At the LDA level, CoNiAl (Cm) (+2% biaxial strain in the (001) plane) shows a magnetic moment of 0.17 μB per atom.